Computed values

compound, case, theory, minimum Sr–S separation [Å]
one Sr atom on free-standing monolayer 1H-MoS2 with one S vacancy in the upper face, where it lands from above, r2SCAN+rVV10, 3.24